{"compound": "α-Fe2O3", "space_group": "R-3c", "system": "+3.38% shear strain between [11-20] and [0001]", "method": "HSE06", "largest spin moment on one atom [μB]": 4.263, "experiment": "unstrained Fe2O3 (α, corundum, R-3c): ordered moment 5 μB (for Fe, approximate, neutron diffraction)"}
{"compound": "AlVNb2O8", "space_group": "Cm", "system": "spins alternating (001) planes", "method": "PBEsol", "largest spin moment on one atom [μB]": 1.652, "energy relative to the ferromagnetic start [meV per V atom]": 1.15}
{"compound": "MnAg₂F₆", "space_group": "No. 12", "method": "SOGGA11-X", "largest spin moment on one atom [μB]": 3.014}
{"compound": "CuLi₃F₆", "space_group": "No. 146", "method": "BEEF-vdW", "largest spin moment on one atom [μB]": 1.081}